DFT results

With MACE-MPA-0 (machine-learned potential), we obtain for Nb3Ni2 (I4/mmm) (remark: without LO-TO splitting) a highest phonon wavenumber at q = 0 (without LO–TO splitting) of 212 cm⁻¹.
Calculations on Fe2ZnAl (I-4m2) with PET-OMat-S (machine-learned potential) (remark: without LO-TO splitting) yield a highest phonon wavenumber at q = 0 (without LO–TO splitting) of 312 cm⁻¹.
Calculations on CsRbTe₃ (Cmc2₁) with PET-OMat-S (machine-learned potential) (remark: without LO-TO splitting) yield a highest phonon wavenumber at q = 0 (without LO–TO splitting) of 162 cm⁻¹.
Calculations on Au₂Cu₂Sn (P4/mbm) with PET-OMat-S (machine-learned potential) (remark: without LO-TO splitting) yield a highest phonon wavenumber at q = 0 (without LO–TO splitting) of 198 cm⁻¹.
With PBEsol, we obtain for Cr₈Ru₅ (R3̄m) (remark: without LO-TO splitting) a highest phonon wavenumber at q = 0 (without LO–TO splitting) of 404 cm⁻¹.
Calculations on Ni₆GeTe₂ (I4mm) with SevenNet-l3i5 (machine-learned potential) (remark: without LO-TO splitting) yield a highest phonon wavenumber at q = 0 (without LO–TO splitting) of 265 cm⁻¹.
With PET-OMat-S (machine-learned potential), we obtain for La₃Pt₂In₃ (P6̄2m) (remark: without LO-TO splitting) a highest phonon wavenumber at q = 0 (without LO–TO splitting) of 135 cm⁻¹.
Calculations on BeCd₃S₂Te₂ (R3m) with SevenNet-l3i5 (machine-learned potential) (remark: without LO-TO splitting) yield a highest phonon wavenumber at q = 0 (without LO–TO splitting) of 526 cm⁻¹.
With LDA, we obtain for Cs₂PdS₂ (Immm) (remark: without LO-TO splitting) a highest phonon wavenumber at q = 0 (without LO–TO splitting) of 329 cm⁻¹.
Calculations on Cu₂HgSiSeTe₃ (Cm) with PET-OMat-S (machine-learned potential) (remark: without LO-TO splitting) yield a highest phonon wavenumber at q = 0 (without LO–TO splitting) of 352 cm⁻¹.
With PET-OMat-S (machine-learned potential), we obtain for Y₃NiCu₂Al₃ (P6̄2m) (remark: without LO-TO splitting) a highest phonon wavenumber at q = 0 (without LO–TO splitting) of 267 cm⁻¹.
Calculations on TiTa2NbC4 (I-4m2) with PBEsol (remark: without LO-TO splitting) yield a highest phonon wavenumber at q = 0 (without LO–TO splitting) of 666 cm⁻¹.
With SevenNet-0 (machine-learned potential), we obtain for BaPdZn2 (Cmcm) (remark: doubtful: it relaxed to a cell whose proportions differ from the given one's by over 8%; without LO-TO splitting) a highest phonon wavenumber at q = 0 (without LO–TO splitting) of 166 cm⁻¹.
With Stillinger-Weber (force field), we obtain for CdHgZn3Te5 (Cm) (remark: without LO-TO splitting) a highest phonon wavenumber at q = 0 (without LO–TO splitting) of 270 cm⁻¹.
With PBEsol, we obtain for Cs₂K₂CdP₂ (R3̄m) (remark: without LO-TO splitting) a highest phonon wavenumber at q = 0 (without LO–TO splitting) of 344 cm⁻¹.
Calculations on Zr5Ga3 (I4/mcm) with PBEsol (remark: without LO-TO splitting) yield a highest phonon wavenumber at q = 0 (without LO–TO splitting) of 236 cm⁻¹.